GGA-PBEsol gives the (010) surface of TlAuI$_{6}$ (C2/m, No. 12) (11.2 Å film) an electron affinity of 4.9 eV.

r²SCAN predicts that Hg$_{3}$STe$_{2}$ (I$\bar{4}$m2, No. 119) has a computed gap between filled and empty levels of 0.000 eV.

r2SCAN+D3(BJ)-ATM predicts that ordered InAs$_{0.5}$Sb$_{0.5}$ (P4/nmm, No. 129) has a density of states within about 0.4 eV of the Fermi level of 0.355 states/eV per atom.

GGA-PBEsol predicts that a Ba$_\text{i}^{0}$ center in BaGd$_{2}$O$_{4}$ (Fd$\bar{3}$m, No. 227) (28-atom cell, from the pure elements) (remark: doubtful: a label or description may not fit the structure that was computed) has a defect formation energy of 2.1 eV.

HSE predicts that L12 MnNi$_{3}$ (remark: doubtful: the average over energy may be far from the value at the Fermi level itself, and can even change the other way) has a density of states within about 0.4 eV of the Fermi level of 0.334 states/eV per atom and a spin polarisation near the Fermi level of -35.41 %.

N12 predicts that a Ge$_\text{i}^{0}$ center in La$_{3}$AgAl$_{3}$Ge$_{2}$ (P31m, No. 157) (27-atom cell, from the pure elements) (remark: doubtful: it includes the strain energy of another functional's geometry) has a defect formation energy of 0.4 eV.

rMS-RPBEl predicts that Ca$_{3}$Pd$_{2}$As$_{4}$ (C2/m, No. 12) has a computed band gap of 0.0 eV.

GGA-PBEsol gives a Ca$_\text{Mg}$ center in BaMg$_{2}$Ag$_{4}$ (I4/mmm, No. 139) (1 in 8) a density of states within about 0.4 eV of the Fermi level of 0.396 states/eV per atom.